DFT results

Crystal, Symmetry, Functional, Calculated bandgap [eV]
Ta2Sn3Zn2O13, #2, DD-r2SCANH with spin-orbit coupling, 5.00